| Compound | Case | Method | Theoretical band gap (at the transition state) [eV] |
|---|---|---|---|
| wurtzite Al0.75Sc0.25N with Y on 4.17% of the cation sites | stress-free, one quasi-random Al34Sc12Y2N48 cell, lowest unconstrained path found for polarization reversal in 48 formula units | HSE06 on r2SCAN+rVV10 geometries | 3.98 |